At the r²SCAN level, a Hf interstitial in monoclinic HfO2 (spin magnetic moments of 0 and 1 μB in charge states 0 and -1, respectively) shows a total mass-weighted distortion ΔQ (0/-1) of 9.36 amu^½ Å and a largest atomic displacement between the 0 and -1 charge states of 0.60 Å.

According to HISS, As incorporated on the O sublattice in alpha-quartz SiO2 in No. 154 (spin state with total moment 1 μB for defect charge +2 and 0 μB for defect charge +1, metastable form of the defect at charge +2) (remark: the spin is unsure; a lower state was found) has a total mass-weighted distortion ΔQ (+2/+1) of 8.30 amu^½ Å and a largest atomic displacement between the +2 and +1 charge states of 0.61 Å.

According to DD-r2SCAN, Li incorporated on the Zn sublattice in InGaZnO4 (indium gallium zinc oxide) in No. 10 (no cation disorder, net spin moment per supercell 2 μB in charge state +1 and 1 μB in charge state 0) has a total mass-weighted distortion ΔQ (+1/0) of 2.96 amu^½ Å and a largest atomic displacement between the +1 and 0 charge states of 0.17 Å.

According to HSE, interstitial C in α-Al2O3 in R-3c (net spin 1 μB at charge +3 and 0 μB at charge +2) (remark: the same atoms are lower as another defect) has a total mass-weighted distortion ΔQ (+3/+2) of 3.25 amu^½ Å and a largest atomic displacement between the +3 and +2 charge states of 0.41 Å.

At the HSE level, Ge on N's site in wurtzite AlN in P63mc (net spin 3 μB at charge +2 and 2 μB at charge +1) shows a total mass-weighted distortion ΔQ (+2/+1) of 1.73 amu^½ Å and a largest atomic displacement between the +2 and +1 charge states of 0.14 Å.

At the DD-r2SCAN level, interstitial N in β-Si3N4 in P63/m (net spin 0 μB at charge -1 and 1 μB at charge -2, in a metastable form at charge -1) (remark: one charge is never the lowest (negative U)) shows a total mass-weighted distortion ΔQ (-1/-2) of 3.46 amu^½ Å and a largest atomic displacement between the -1 and -2 charge states of 0.49 Å.

According to HISS, Fe incorporated on the In sublattice in zinc-blende InP in No. 216 (spin magnetic moments of 5 and 4 μB in charge states 0 and -1, respectively) (remark: this level is far from its measurements) has a total mass-weighted distortion ΔQ (0/-1) of 1.36 amu^½ Å and a largest atomic displacement between the 0 and -1 charge states of 0.05 Å.

According to HISS, an O vacancy in monoclinic ZrO2 in No. 14 (O site type: 3 × Zr at mean 2.09 Å, spin polarization 0 μB at q = +2 and 1 μB at q = +1) has a total mass-weighted distortion ΔQ (+2/+1) of 2.63 amu^½ Å and a largest atomic displacement between the +2 and +1 charge states of 0.21 Å.

At the HSE level, interstitial Co in 4H-SiC in P63mc (net spin 2 μB at charge +1 and 1 μB at charge 0, in a metastable form at charge 0) (remark: one charge is never the lowest (negative U)) shows a total mass-weighted distortion ΔQ (+1/0) of 5.84 amu^½ Å and a largest atomic displacement between the +1 and 0 charge states of 0.73 Å.

According to HSE, a substitutional N dopant in diamond cubic Si in No. 227 (spin magnetic moments of 0 and 1 μB in charge states +1 and 0, respectively) has a total mass-weighted distortion ΔQ (+1/0) of 4.76 amu^½ Å and a largest atomic displacement between the +1 and 0 charge states of 0.58 Å.

At the DD-r2SCAN level, Cr incorporated on the Si sublattice in zinc-blende Si0.5Ge0.5 in No. 216 (ordered compound, not a random alloy, M_tot(q = 0) = 2 μB, M_tot(q = -1) = 3 μB) (remark: may be a broken-symmetry spin state) shows a total mass-weighted distortion ΔQ (0/-1) of 2.63 amu^½ Å and a largest atomic displacement between the 0 and -1 charge states of 0.15 Å.

According to DD-r2SCAN, N on Ge's site in diamond-cubic Ge in Fd-3m (net spin 0 μB at charge +1 and 1 μB at charge 0) has a total mass-weighted distortion ΔQ (+1/0) of 0.82 amu^½ Å and a largest atomic displacement between the +1 and 0 charge states of 0.02 Å.

According to HISS, Mo in an interstitial position in wurtzite GaN (spin magnetic moments of 3 and 2 μB in charge states +3 and +2, respectively) has a total mass-weighted distortion ΔQ (+3/+2) of 2.39 amu^½ Å and a largest atomic displacement between the +3 and +2 charge states of 0.23 Å.

According to HSE, near-interfacial H_i defect in an a-HfO2/a-In3GaZn2O8 stack (3.0 Å from interface 1 in a-In3GaZn2O8, bonded to 1 O for q = +1 and to 1 Hf + 1 Zn for q = -1) (remark: one site in one model; one charge is only metastable; this method missed its lab check; includes rebonding) has a mass-weighted distortion ΔQ (+1/0) of 5.5 amu^½ Å.

At the HSE level, interstitial H near the interface of monoclinic HfO2(001) on amorphous SiO2 (3.2 Å into the amorphous SiO2 from interface 2, bonded to 1 O at charge +1, bonded to 1 Si at charge -1) (remark: one site in one model; one charge is only metastable; its depth differs with its charge; this method missed its lab check; includes rebonding) shows a mass-weighted distortion ΔQ (+1/0) of 5.2 amu^½ Å.

According to HSE, an O vacancy near the interface of Al2O3 on cation-terminated In0.5Ga0.5As(001) (0.8 Å into the amorphous Al2O3 from interface 2, the lower cation-terminated (001) face of In0.5Ga0.5As against Al2O3, at a site bonded to 1 Al + 1 Ga + 1 In) (remark: one site in one model; includes a wider rearrangement of the stack; a lower structure may be missing; this method missed its lab check; includes rebonding) has a mass-weighted distortion ΔQ (+2/0) of 14.6 amu^½ Å.